1. bare Pnma-NiSi(010) (shortest cell edge along b), I atom (bonded to H, and to Ni of the surface) of intact adsorbed HI, 0.89 nm⁻² coverage: PBEsol ΔSCF on r2SCAN+rVV10 geometries (remark: its lab check passed, but had no case like this; the thin slab distorts; the surface is metastable, as it has a lower form; at best metastable, as a reacted form is lower) I 3d5/2 binding energy (referenced to the Fermi level, calibrated to one measured line) 620.80 eV